formula & space group & functional & plasma frequency [eV] & rms Fermi velocity [×10⁵ m/s] & resistivity times mean free path [×10⁻¹⁶ Ω m²] & lowest plasma frequency [eV] & highest plasma frequency [eV] & resistivity times mean free path along best axis [×10⁻¹⁶ Ω m²] \\
\hline
LaTaRu2 & P4/mmm & r²SCAN & 5.03 & 4.80 & 10.7 & 4.77 & 5.16 & 9.32 \\
CsRbAgCl$_4$ & No. 63 & r²SCAN+rVV10 & 1.78 & 3.10 & 56.6 & 0.30 & 2.20 & 36.7 \\